DFT results

Rh in Fm3̄m, random distribution of Pd on the Rh sublattice, 5.8 per 100 lattice sites
functional: r2SCAN on PBEsol geometries
rough proportion of the projected density of states (PDOS) at the Fermi energy due to rhodium: 95 %
rough proportion of the projected density of states (PDOS) at the Fermi energy due to palladium: 5 %

VSi2 in P6222, randomly placed interstitial O atoms, 3.2 per 100 lattice sites, begun with parallel moments
functional: DFT-PBEsol
remark: the interstitials may not be on their most stable site
rough proportion of the projected density of states (PDOS) at the Fermi energy due to vanadium: 92 %
rough proportion of the projected density of states (PDOS) at the Fermi energy due to silicon: 7 %
rough proportion of the projected density of states (PDOS) at the Fermi energy due to oxygen: 1 %